According to PET-OMat-S (machine-learned potential), BaPtSeO$_{6}$ [P312, #149] has a bulk modulus of 97 GPa.
At the r2SCAN+rVV10 level, NbPtSi [P6$_{3}$mc, #186] (keeping the HfPtSi lattice) shows a density of states within about 0.2 eV of the Fermi level of 0.953 states/eV per atom.
According to DD-RSH-CAM, RbCuO2 [Cmcm] has a calculated band gap of 5.65 eV.
At the LAK level, L12 CrNi$_{3}$ [Pm$\bar{3}$m, #221] (-2% [001] uniaxial strain) shows a net magnetic moment of 1.08 μB/atom.